Computed values

Q: What does r²SCAN give for Au3IrNb12 (space group Pmmm, No. 47)?
A: The resistivity times mean free path along worst axis is 15.5 ×10⁻¹⁶ Ω m².